We ran B3LYP on Cu2GeO3 (Cc) and found that its magnetic moment is 0.00 μB per atom. When Ge1 Hf2 O6 (No. 12) is calculated with a search for hops corrected in HSE06 (with a learned potential, which alone relaxed some or all structures) (remark: here with no correction for the supercell's size), the HSE06-calculated migration energy Em of Cu_i along the easiest route is 0.787 eV. We ran DFT-r2SCAN on the (10-10) surface of Mo2GaC MAX phase (P63/mmc) and found that its E_vac − EF is 4.19 eV. We ran r²SCAN, at 300 K with vibrations on Zr2Ru5SiB2 (P4/mbm) and found that its vibrationally corrected r²SCAN volume at room temperature is 13.16 A^3/atom. We ran DFT-r2SCAN on Cr4 Ga1 Ni15 (No. 123) and found that its atomic volume is 11.0 A^3/atom. We ran DFT-r2SCAN on Hf4ZrN5 (I4/m) and found that its modulus of elasticity in shear is 161 GPa and its modulus of elasticity is 405 GPa. We ran DD-r²SCANH with spin-orbit coupling on Ge1 Mg2 N4 Si1 (No. 31) and found that its calculated VBM–CBM gap is 4.89 eV. When the (11-23) face of Pd3 S8 (No. 148) is calculated with r²SCAN+rVV10, the γ_surf is 0.64 J/m². We ran r²SCAN+U on F5 K2 Mo1 (No. 62) and found that its atomic volume is 16.6 A^3/atom. When NiIn18Mo2O36 (P1) is calculated with DFT-r2SCAN, the formation enthalpy is -1.73 eV/atom. When the (210) face of Pd4 Se1 (No. 114) is calculated with DFT-r2SCAN, the E_vac − EF is 4.92 eV. We ran r²SCAN+rVV10 on MnRhAl2 (I4/mmm) and found that its modulus of elasticity in shear is 73 GPa and its modulus of elasticity is 188 GPa. When Al2 Ba1 Se2 Te2 (No. 66) is calculated with DFT-r2SCAN, the formation enthalpy is -1.28 eV/atom. When the (112) face of Pd2 Si2 Sr1 (No. 139) is calculated with DFT-r2SCAN, the E_vac − EF is 3.67 eV. We ran DFT-HSE06 on Ba2 F1 Nb1 O9 P2 (No. 4) and found that its calculated smallest direct band-gap energy Eg,dir is 4.83 eV. When Cu1 Rh3 Sr2 (No. 166) is calculated with DFT-r2SCAN, the bulk modulus is 100 GPa. When the (101) surface of CdZnGe2P4 (I-4) is calculated with r²SCAN+rVV10, the γ_surf is 0.94 J/m². When nickel diantimonide (NiSb2) (No. 58) is calculated with DFT-r2SCAN (remark: another defect is cheaper), the energy cost of the most favourable interchange of two atoms of different species is 3.50 eV. We ran the study of adsorption in HSE06 (starting from r²SCAN's structures) on the (100) face of Cu1 K2 P1 (No. 63) (remark: at this coverage) and found that its energy of hydrogen adsorption with the Heyd–Scuseria–Ernzerhof (HSE06) functional is 0.14 eV. When the (001) face of Te2 Ti3 (No. 139) is calculated with r²SCAN+rVV10, the E_vac − EF is 4.14 eV. We ran the study of a defect (r²SCAN, against HSE06's band edges, with one trapped carrier's self-interaction removed) on an O dopant on a S site in Li3 Pa1 S4 (No. 13) and found that its defect formation energy at mid-gap under the most favorable growth conditions is 0.20 eV. When the (210) surface of AcAlO3 (Pm-3m) is calculated with DFT-r2SCAN, the γ_surf is 1.62 J/m². We ran DFT-r2SCAN on the (101) face of Ca1 Ge1 Mg1 (No. 62) (remark: on (101), N next to Ca, H to Ca and Ge) and found that its r2SCAN activation energy for dissociation of adsorbed NH3 is 0.73 eV and its ETS for NH3 dissociation in r2SCAN is -0.165 eV. We ran DFT-HSE06 on B2 Mg1 O6 Sn1 (No. 148) and found that its calculated VBM–CBM gap is 5.90 eV.